{"compound": "PPt6", "space_group": "P4/mmm", "method": "DFT (r2SCAN)", "ΔEf [eV atom⁻¹]": -0.20}
{"compound": "BaCaTi2O6", "space_group": "R3m", "method": "DFT (r2SCAN)", "ΔEf [eV atom⁻¹]": -3.39}
{"compound": "CaCd2O6Te", "space_group": "Pc", "method": "DFT (r2SCAN)", "ΔEf [eV atom⁻¹]": -1.74}
{"compound": "La4C2F5", "space_group": "Immm", "method": "r2SCAN+rVV10", "ΔEf [eV atom⁻¹]": -2.81}
{"compound": "AlGe3Hf5", "space_group": "P6_3/mcm", "method": "DFT (r2SCAN)", "ΔEf [eV atom⁻¹]": -0.60}
{"compound": "H36Mg15Os6Sb2", "space_group": "Imm2", "method": "DFT (r2SCAN)", "ΔEf [eV atom⁻¹]": -0.41}
{"compound": "SrC6", "space_group": "P63/mmc", "method": "r2SCAN+rVV10", "ΔEf [eV atom⁻¹]": -0.10}
{"compound": "Ti3InN", "space_group": "Pm-3m", "method": "r2SCAN+rVV10", "ΔEf [eV atom⁻¹]": -1.01}
{"compound": "MgPtCu", "space_group": "Pnma", "method": "DFT (r2SCAN)", "ΔEf [eV atom⁻¹]": -0.49}
{"compound": "C3Ti2W2", "space_group": "C2/m", "method": "DFT (r2SCAN)", "ΔEf [eV atom⁻¹]": -0.58}
{"compound": "LaPtSi3", "space_group": "P4/nmm", "method": "DFT (r2SCAN)", "ΔEf [eV atom⁻¹]": -0.82}
{"compound": "defect chalcopyrite mercury indium selenide", "method": "HSE06+D3", "ΔEf [eV atom⁻¹]": -0.56}
{"compound": "PtYZn", "space_group": "Pnma", "method": "DFT (r2SCAN)", "ΔEf [eV atom⁻¹]": -1.04}
{"compound": "α-lithium gallate", "method": "DFT (r2SCAN)", "ΔEf [eV atom⁻¹]": -2.18}
{"compound": "Al3CuRu2", "space_group": "P4/mmm", "method": "DFT (LDA)", "ΔEf [eV atom⁻¹]": -0.58}
{"compound": "MgNi2Tb2", "space_group": "P4/mbm", "method": "DFT (r2SCAN)", "ΔEf [eV atom⁻¹]": -0.34}